DFT (PBEsol) predicts that strontium zinc oxide (Cmcm, #63) has a formation energy from the elements of -2.16 eV atom⁻¹.